Calculated properties

Ca3PdSi3 (Cmcm) by DFT-r2SCAN -> magnetic moment 0.00 μB/atom
tetragonal sodium barium niobium oxide NaBaNb$_2$O$_6$ (P4/mmm, tetragonal) by DFT-r2SCAN -> magnetic moment 0.00 μB/atom